First-principles data

Q: What does r2SCAN meta-GGA give for Hf$_{5}$MnCo$_{4}$ (P4/mmm)?
A: The volume is 16 A^3/atom.

Task: estimate the r2SCAN meta-GGA result for LaNi$_{3}$Zn$_{2}$ (P6/mmm).
Answer: volume 15 A^3/atom